Calculated properties

At the DFT (PBEsol) level, hexagonal tantalum niobium nitride Ta5NbN6 [#174] (+2.4% [11-20] uniaxial strain) shows a DOS near E_F (about ±0.4 eV) of 0.113 states/eV per atom, an elastic strain energy of 8.421 meV atom⁻¹ and a uniaxial stress (+ tensile, − compressive) of 10.25 GPa.
At the DFT-LDA level, a sheet of CuInAsCl (remark: doubtful) shows a work function φ of 4.39 eV.
At the DFT (PBEsol) level, trigonal magnesium germanium nitride [#156] shows a C33 of 279.3 GPa and a C44 of 54.96 GPa.
According to PET-OMat-S (machine-learned potential), trigonal cobalt iridium silicide CoIr2Si6 [#164] has a V/N of 14.7 Å^3/atom.